Co5Ir5W2 (No. 51), 2:2 superlattice by PBEsol → mean interatomic distance between cobalt and its 12 nearest neighbouring atoms 2.583 angstrom